Simulation summary

r2SCAN predicts that La2RhPd3P4 (P-4m2) has a plasma frequency of 3.44 eV, an rms Fermi velocity ⟨v_F²⟩^(1/2) of 4.41 ×10⁵ m/s, a ρ_0λ product of 20.2 ×10⁻¹⁶ Ω m², a lowest plasma frequency ω_p of 2.36 eV, a maximum plasma energy ħω_p of 3.87 eV and a ρ × λ (best axis) of 15.5 ×10⁻¹⁶ Ω m².
r²SCAN+rVV10 gives B2 thulium antimonide an unscreened free-carrier plasma energy ħω_p of 4.43 eV, a lowest plasmon energy of 15.67 eV, a solar absorptance of an opaque sample of 45 %, a visible transmittance T_vis at a film thickness of 10 nm of 44 % and an absorptive part ε_2 of the interband dielectric function averaged from 800 to 2500 nm of 28.
r2SCAN gives Hf2PdSb3 (P-4m2) a C11 of 151 GPa, a C12 of 104 GPa, a C13 of 76.9 GPa, a C33 of 176 GPa, a C44 of 26.5 GPa and a C66 of 93.9 GPa.
r2SCAN predicts that the 193Ir nuclear gamma resonance (NGR) spectrum of Ca2NpIr3 (R-3m) has an iridium isomer shift referenced to metallic iridium of 1.30 mm/s.